{"formula": "tetragonal Co5Al4Ge", "sg": "P4/mmm", "xc": "LDA", "density of states within about 0.2 eV of the Fermi energy [states/eV per atom]": 0.653, "largest local magnetic moment (spin contribution) [μB]": 0.265}
{"formula": "cubic Sr2BiTaO6", "sg": "Fm-3m", "xc": "PBEsol", "atomic volume [Å³ per atom]": 15}
{"formula": "La2Cr2C3", "sg": "C2/m", "xc": "HSE06", "density of states within about 0.2 eV of the Fermi energy [states/eV per atom]": 0.366}
{"formula": "LiSe", "sg": "Cmce", "xc": "PBEsol", "remark": "doubtful: it relaxed to a cell whose proportions differ from the given one's by over 8%", "m_e* [m₀]": 0.45}
{"formula": "cubic Mg2Sc6O", "sg": "Fm-3m", "xc": "HSE06", "B_0 [GPa]": 65}
{"formula": "tetragonal Ru8Al", "sg": "I4/mmm", "xc": "r2SCAN", "atomic volume [Å³ per atom]": 14}
{"formula": "monoclinic Sr2CoB2O6", "sg": "C2/m", "xc": "PET-OMat-S (machine-learned potential)", "lowest zone-center optical phonon frequency (negative if imaginary) [cm-1]": 90.35}
{"formula": "hexagonal Sc3As2Se", "sg": "P63/mmc", "case": "+3% strain applied along the [0001] axis", "xc": "mBEEF", "computed electronic band gap [eV]": 0.0}
{"formula": "Ag3AlGa2S6", "sg": "P31c", "xc": "PBEsol", "m_e* [m₀]": 0.33}
{"formula": "rhombohedral Cd2Zn5Se7", "sg": "R3m", "xc": "optB88-vdW", "remark": "doubtful: it includes the strain energy of another functional's geometry", "E_f [eV atom⁻¹]": -0.6}
{"formula": "monoclinic SnCd5Se3TeS2", "sg": "Cm", "case": "shear strain of +4.5% between the [010] and [100] directions", "xc": "WC", "density of states within about 0.4 eV of the Fermi energy [states/eV per atom]": 0.097}
{"formula": "orthorhombic HfV2N", "sg": "Cmc21", "xc": "PBEsol", "E_f [eV atom⁻¹]": -0.8}
{"formula": "tetragonal Rb2CdPbTe4", "sg": "I-42m", "case": "at the lattice parameters of Rb2CdGeTe4", "xc": "r2SCAN", "B_0 [GPa]": 21}
{"formula": "CaTiF6", "sg": "Fm-3m", "xc": "r²SCAN-L", "computed direct band gap [eV]": 4.836}
{"formula": "orthorhombic ordered GeSe0.5Te0.5", "sg": "Pmn21", "xc": "HSE06", "computed electronic band gap [eV]": 0.8}
{"formula": "hexagonal TlCuSe", "sg": "P63/mmc", "observed": "TlCuSe (P4/nmm): formation enthalpy -80.5 kJ/mol (298 K, EMF)", "xc": "LDA", "E_f [eV atom⁻¹]": -0.2}